First-principles data

Crystal; Symmetry; Method; Bulk elastic modulus [GPa]
InAlS2; Ima2, #46; PET-MAD-S 1.6 (machine-learned potential); 35
Fr2Se; Fm-3m, #225; PET-MAD-S 1.6 (machine-learned potential); 11
In2AlGaSe6; P1, #1; DFT (PBEsol); 29
Ir4Co6NiPtAl4; Fmmm, #69; DFT (PBEsol); 221
Y3CBi; P63/mmc, #194; SevenNet-l3i5 (machine-learned potential); 60
Ba3Mg2As4; C2/m, #12; SevenNet-l3i5 (machine-learned potential); 37
BaSrMg2In6; C222, #21; hybrid DFT (HSE06); 39
Sn2Si7C; R3m, #160; DFT (PBEsol); 86
Mo3SnS7Te; P3m1; rVV10; 51
In3Au6Bi2Sb; Cm, #8; SevenNet-l3i5 (machine-learned potential); 67
Zr2TiSnO8; Pmma, #51; rigid-ion Morse (force field); 243
La4In3; R-3; DFT (PBEsol); 49